Computed values

Calculations on one He atom in GeSe (amorphous) (at one cell's bottleneck, in a ring of 11 Ge and 8 Se atoms, centred 2.29 Å from the nearest atom of the undisturbed glass, closest contact He to Ge 2.53 Å) with PBE0-D3(BJ) on r²SCAN+rVV10 geometries (remark: not checked against measurements; a learned potential made the glass) yield a barrier to permeation (highest point of the easiest path through the glass, relative to the free gas) of 0.72 eV and a barrier to diffusion (highest point of the easiest path through the glass, relative to the lowest site) of 0.67 eV. Calculations on one He atom in Ta$_{3}$N$_{5}$ (amorphous) (at one cell's bottleneck, in a ring of 4 Ta and 4 N atoms, centred 1.66 Å from the nearest atom of the undisturbed glass, closest contact He to N 1.94 Å) with PBE0-D3(BJ) on r²SCAN+rVV10 geometries (remark: not checked against measurements; a learned potential made the glass) yield a barrier to permeation (highest point of the easiest path through the glass, relative to the free gas) of 1.90 eV. Calculations on one N2 molecule in TiSi$_{2}$O$_{6}$ (amorphous) (at one cell's bottleneck, in a ring of 3 Ti, 4 Si and 7 O atoms, centred 2.21 Å from the nearest atom of the undisturbed glass, closest contact N to O 2.49 Å) with r²SCAN on r²SCAN+rVV10 geometries (remark: not checked against measurements; a learned potential made the glass) yield a barrier to permeation (highest point of the easiest path through the glass, relative to the free gas) of 1.47 eV and a barrier to diffusion (highest point of the easiest path through the glass, relative to the lowest site) of 1.40 eV. With r²SCAN on r²SCAN+rVV10 geometries, we obtain for one Ne atom in Zr$_{2}$Al$_{2}$O$_{7}$ (amorphous) (at one cell's bottleneck, in a ring of 4 Al, 1 Zr and 5 O atoms, centred 0.91 Å from the nearest atom of the undisturbed glass, closest contact Ne to O 2.24 Å) (remark: not checked against measurements; a learned potential made the glass; bonds of the glass change) a barrier to permeation (highest point of the easiest path through the glass, relative to the free gas) of 3.33 eV and a barrier to diffusion (highest point of the easiest path through the glass, relative to the lowest site) of 3.06 eV. Calculations on one CH4 molecule in GeS$_{2}$ (amorphous) (at one cell's bottleneck, in a ring of 12 Ge and 12 S atoms, centred 2.61 Å from the nearest atom of the undisturbed glass, closest contact H to S 2.55 Å) with r²SCAN+rVV10 (remark: not checked against measurements; a learned potential made the glass) yield a barrier to permeation (highest point of the easiest path through the glass, relative to the free gas) of 0.27 eV, a barrier to diffusion (highest point of the easiest path through the glass, relative to the lowest site) of 0.60 eV and a zero-point correction to the barrier to permeation of 0.06 eV. With r²SCAN on r²SCAN+rVV10 geometries, we obtain for one CO2 molecule in borosilicate glass with an atomic ratio B:Si = 4:15 (modeled as Si$_{30}$B$_{8}$O$_{72}$) (at one cell's bottleneck, in a ring of 7 Si, 3 B and 10 O atoms, centred 2.44 Å from the nearest atom of the undisturbed glass, closest contact C to O 2.69 Å) (remark: not checked against measurements; the glass is a bond-switching model) a barrier to permeation (highest point of the easiest path through the glass, relative to the free gas) of 0.44 eV and a barrier to diffusion (highest point of the easiest path through the glass, relative to the lowest site) of 0.61 eV. With PBE0-D3(BJ) on r²SCAN+rVV10 geometries, we obtain for one Kr atom in amorphous ZrSiO4 (at one cell's bottleneck, centred 1.65 Å from the nearest atom of the undisturbed glass, closest contact Kr to O 2.58 Å) (remark: not checked against measurements; a learned potential made the glass; bonds of the glass change; what the saddle joins is unconfirmed) a barrier to permeation (highest point of the easiest path through the glass, relative to the free gas) of 3.62 eV and a barrier to diffusion (highest point of the easiest path through the glass, relative to the lowest site) of 3.64 eV. With r²SCAN on r²SCAN+rVV10 geometries, we obtain for one NH3 molecule in SiO$_{2}$ (amorphous) (at one cell's bottleneck, in a ring of 11 Si and 11 O atoms, centred 2.2 Å from the nearest atom of the undisturbed glass, closest contact H to O 2.10 Å) (remark: not checked against measurements; a learned potential made the glass; a lower path may be missing) a barrier to permeation (highest point of the easiest path through the glass, relative to the free gas) of 0.69 eV and a barrier to diffusion (highest point of the easiest path through the glass, relative to the lowest site) of 1.21 eV. With r²SCAN+rVV10, we obtain for one CO2 molecule in As$_{2}$Se$_{3}$ (amorphous) (one amorphous cell, at the diffusion path's bottleneck, nearest atom 1.16 Å from its center in the gas-free matrix, minimum penetrant–matrix distance O–As 2.84 Å) (remark: not checked against measurements; a learned potential made the glass) a barrier to permeation (highest point of the easiest path through the glass, relative to the free gas) of 0.90 eV, a barrier to diffusion (highest point of the easiest path through the glass, relative to the lowest site) of 0.98 eV and a zero-point correction to the barrier to permeation of 0.02 eV. With r²SCAN+rVV10, we obtain for one H2 molecule in In$_{2}$O$_{3}$ (amorphous) (at one cell's bottleneck, in a ring of 4 In and 4 O atoms, centred 1.81 Å from the nearest atom of the undisturbed glass, closest contact H to O 1.89 Å) (remark: not checked against measurements; a learned potential made the glass; bonds of the glass change; for the intact gas, which may also react with the glass) a barrier to permeation (highest point of the easiest path through the glass, relative to the free gas) of 1.59 eV, a barrier to diffusion (highest point of the easiest path through the glass, relative to the lowest site) of 1.01 eV and a zero-point correction to the barrier to permeation of 0.17 eV. Calculations on one Ar atom in Y$_{2}$Si$_{2}$O$_{7}$ (amorphous) (at one cell's bottleneck, in a ring of 4 Y, 2 Si and 6 O atoms, centred 1.83 Å from the nearest atom of the undisturbed glass, closest contact Ar to O 2.56 Å) with rev-vdW-DF2 on r²SCAN+rVV10 geometries (remark: not checked against measurements; a learned potential made the glass; bonds of the glass change; one of the path's saddles is unconfirmed, so the barrier may be too low) yield a barrier to permeation (highest point of the easiest path through the glass, relative to the free gas) of 3.70 eV and a barrier to diffusion (highest point of the easiest path through the glass, relative to the lowest site) of 3.00 eV. With r²SCAN+rVV10, we obtain for one H2O molecule in SnO$_{2}$ (amorphous) (remark: not checked against measurements; a learned potential made the glass; for the intact gas, which may also react with the glass; may be too low, as a cell with no path isn't counted; in some cells the barrier is only a lower bound for its path) a barrier to permeation (highest point of the easiest path through the glass, relative to the free gas, median from one cell) of 2.49 eV, a barrier to permeation with zero-point energy (highest point of the easiest path through the glass, relative to the free gas, median from one cell) of 2.60 eV, a barrier to diffusion (highest point of the easiest path through the glass, relative to the lowest site, median from one cell) of 3.20 eV and a barrier to diffusion with zero-point energy (highest point of the easiest path through the glass, relative to the lowest site, median from one cell) of 3.20 eV.